{"compound": "breaking of the Ge-O bond in a cluster model of SiGe, Ge(SiH₃)₃-OH, on reaction with HF₂⁻ in the aqueous phase", "system": "1 M etchant, 3 more waters treated explicitly, associative channel", "method": "r2SCAN-D4/SMD//B3LYP-D4", "remark": "this method missed its lab check", "Gibbs free energy of activation ΔG‡ at 25 °C for the greatest climb from the reactants or any previously reached minimum [kJ mol⁻¹]": 40.9, "log10 of the Eyring rate constant per bond (s⁻¹) at 25 °C and 1 M etchant": 5.6}
{"compound": "Si(NH₂)₃-NH₂ + H2O reaction in aqueous solution (Si–N cleavage, silicon nitride cluster model)", "system": "etchant at 1 mol/L, no additional explicit waters, associative path other than the lowest found", "method": "LC-ωPBE-D3(BJ)/SMD//B3LYP-D4", "remark": "this method missed its lab check; ωB97M-V's Si-N barriers are far below those from measured etch rates", "Gibbs free energy of activation ΔG‡ at 25 °C for the greatest climb from the reactants or any previously reached minimum [kJ mol⁻¹]": 99.6}
{"compound": "the aqueous oxidation of the Si-H bond of Si(SiH3)3-H (a cluster model of silicon) by HO2⁻", "system": "no further explicit waters, etchant at 1 mol/L, multistep oxidation", "method": "PBE0-D3(BJ)/SMD//B3LYP-D4", "remark": "this method missed its lab check; B3LYP-D4 and ωB97M-V disagree, so the saddle may be misplaced; with so few waters the barrier may be far off", "Gibbs free energy of activation ΔG‡ at 25 °C for the greatest climb from the reactants or any previously reached minimum [kJ mol⁻¹]": 52.8, "log10 of the Eyring rate constant per bond (s⁻¹) at 25 °C and 1 M etchant": 3.5}
{"compound": "aqueous cleavage of the Si-N bond of SiCl(OH)2-NHSiH3 (a cluster model of nitride with leftover Cl) by HF with H3PO4", "system": "1 M pre-complexed etchant, +3 explicit H2O, associative route", "method": "ωB97M-V/C-PCM//B3LYP-D4", "remark": "this method missed its lab check; ωB97M-V's Si-N barriers are far below those from measured etch rates", "Gibbs free energy of activation ΔG‡ at 25 °C for the greatest climb from the reactants or any previously reached minimum [kJ mol⁻¹]": 52.9, "log10 of the Eyring rate constant per bond (s⁻¹) at 25 °C and 1 M preassociated etchant": 3.5}
{"compound": "aqueous cleavage of the Si-B bond of SiF3-BH3⁻ (a cluster model of boron-doped silicon) by F⁻", "system": "1 M etchant, 3 more waters treated explicitly, associative channel", "method": "ωB97M-V/SMD//B3LYP-D4", "remark": "this method missed its lab check; continuum solvation is poor at so high a charge", "Gibbs free energy of activation ΔG‡ at 25 °C for the greatest climb from the reactants or any previously reached minimum [kJ mol⁻¹]": 138.8, "log10 of the Eyring rate constant per bond (s⁻¹) at 25 °C and 1 M etchant": -11.5, "log k2 (Eyring, per bond, k2 in M⁻¹ s⁻¹, 25 °C, infinite dilution)": -11.5}
{"compound": "Si–Ge bond oxidation reaction between Si(OH)₃-GeH₃ (cluster representation of SiGe) and the aqueous H₂O₂/NH₃ system", "system": "3 additional explicit water molecules, 1 M preassociated etchant, stepwise oxidation", "method": "r2SCAN-D4/SMD//B3LYP-D4", "remark": "this method missed its lab check; ωB97M-V's barriers for Ge and SiGe are far above those from measured etch rates", "Gibbs free energy of activation ΔG‡ at 25 °C for the greatest climb from the reactants or any previously reached minimum [kJ mol⁻¹]": 42.8, "log10 of the Eyring rate constant per bond (s⁻¹) at 25 °C and 1 M preassociated etchant": 5.3}
{"compound": "the aqueous oxidation of the Ge-Si bond of Ge(SiH3)2(OH)-SiH3 (a cluster model of SiGe) by H2O2 with NH3", "system": "3 further explicit waters, etchant at 1 mol/L, its parts already together, an alternative to the lowest path found, multistep oxidation", "method": "r2SCAN-D4/SMD//B3LYP-D4", "remark": "this method missed its lab check; the vibrations don't confirm a saddle; ωB97M-V's barriers for Ge and SiGe are far above those from measured etch rates", "Gibbs free energy of activation ΔG‡ at 25 °C for the greatest climb from the reactants or any previously reached minimum [kJ mol⁻¹]": 37.7}
{"compound": "Si-O scission by OH⁻(aq) in Si(OH)₃-OSn(OH)₃ (Sn silicate cluster)", "system": "1 M etchant, 3 more waters treated explicitly, associative channel", "method": "r2SCAN-D4/SMD//B3LYP-D4", "remark": "this method missed its lab check; the metal has fewer neighbors than in many solids, so may react far more easily than its film; the metal may hold too few waters; forms with a further bridge, which can be much lower, were left out", "Gibbs free energy of activation ΔG‡ at 25 °C for the greatest climb from the reactants or any previously reached minimum [kJ mol⁻¹]": 70.2, "log10 of the Eyring rate constant per bond (s⁻¹) at 25 °C and 1 M etchant": 0.5}